Simulation summary

Formula, Space group, Case, Theory, Cell parameter a [Å], b-axis lattice constant [Å], c-axis lattice parameter [Å], "Doped-site bond distance d_avg, averaged over the 6 nearest neighbours [Å]", ΔV/V (per-atom volumes) [%]
monoclinic SrGe2O5, No. 15, "In_Ge center (6-fold site), 1 in 8", r²SCAN, 6.760, 9.090, 7.095, 2.134, 3.734